DFT results

trigonal TaSi<sub>2</sub>C<sub>3</sub> [#156] by PBEsol => formation energy -0.08 eV/atom
trigonal HgPbSSe [#156] by LDA => formation energy -0.27 eV/atom
tetragonal Mn<sub>6</sub>AgZnN<sub>2</sub> [#123] by SevenNet-0 (machine-learned potential) => formation energy -0.16 eV/atom
monoclinic Y<sub>2</sub>ZrO<sub>5</sub> [#15] by PBEsol => formation energy -3.58 eV/atom
tetragonal Ti<sub>4</sub>Co<sub>5</sub>Ni [#123] by RPBE (remark: doubtful: it includes the strain energy of another functional's geometry) => formation energy -0.26 eV/atom
trigonal ordered Cd<sub>0.5</sub>Hg<sub>0.5</sub>S<sub>0.5</sub>Se<sub>0.5</sub> [#156] by PBEsol => formation energy -0.37 eV/atom
hexagonal TiSiC<sub>2</sub> [#186] by PBE (remark: doubtful: it includes the strain energy of another functional's geometry) => formation energy -0.11 eV/atom
cubic MgGdNi<sub>4</sub> [#216] by PBEsol => formation energy -0.38 eV/atom